η2-AlCu; DFT-PBE; density of states within about 0.2 eV of the Fermi level 0.216 states/eV per atom
half-Heusler HfNiSn (F-43m), Al substituting for Sn, 1 in 8; DFT-PBE; lattice constant a 6.099 Å; mean distance from the doped site to its 4 nearest neighbours 2.598 Å; change in volume per atom -0.774 %
FeCoPtNi (Pmmm), Al replacing Ni, 12.5% Al; DFT-PBEsol; density of states within about 0.4 eV of the Fermi level 0.860 states/eV per atom; spin polarisation near the Fermi level -41.13 %; net spin moment of the cell 42.93 μB; largest spin moment on one atom 2.841 μB
Tl3Cl2I (P-6m2), neutral I vacancy, 24-atom cell; hybrid DFT (HSE06); calculated widest gap near the Fermi level 2.414 eV; calculated gap between filled and empty levels 0.000 eV
PtCu2Al2, (001) film, about 13 Å thick ({110} on the underlying tetragonal axes), with Ni for the outermost Cu; DFT-PBE; density of states within about 0.2 eV of the Fermi level 0.316 states/eV per atom
ZnTe (P6₃mc), (101̄0) face, 12.4 Å film; PBE+D4; ionization energy 4.28 eV; vs lab value: ZnTe (phase not stated): ionisation energy 5.76 eV (photothreshold)
Au₅Ag, slab model of the (100) surface, about 14 Å thick ({111} on the underlying cubic axes), with Zn for the outermost Au; DFT-PBE; work function 4.39 eV
BaCoNiAs2 (I-4m2); DFT-PBEsol; density of states within about 0.2 eV of the Fermi level 0.988 states/eV per atom; spin polarisation near the Fermi level -17.41 %; largest spin moment on one atom 0.671 μB
PbSiGe₂ (Pmn2₁), (1 0 0) face, 4.2 Å film; DFT-PBE; mean distance to the nearest neighbour 2.555 Å; distance between the film's outermost nuclei 2.886 Å; shortest distance between two atoms 2.410 Å
hexagonal Na₃Bi (P6₃/mmc), (0001) face, 9.6 Å film; DFT (LDA); electron affinity 2.85 eV
Pt2Si (I4/mmm), (100) surface, 5.9 Å film; DFT-PBEsol; mean distance to the nearest neighbour 2.417 Å; distance between the film's outermost nuclei 3.933 Å; shortest distance between two atoms 2.407 Å
Ti₂AlN (P6₃/mmc), (112̄0) face, 7.5 Å film; DFT (r2SCAN); surface energy 2.40 J/m²
Y₄Hf₂TiSnO₁₄ (C2/m); TPSS; electron effective mass 1.66 electron masses
L11 PtCu (R-3m); PET-OMAD-S (machine-learned potential); volume 13.4 Å³ per atom
ZnHg3Te4 (P-43m); RPBE; calculated band gap 0.00 eV
ZnGeN₂ (R3m), (112̄0) face, 9.7 Å film; rSCAN; calculated band gap 0.41 eV; vs lab value: bulk ZnGeN2 (orthorhombic, Pna21): band gap 3.3 eV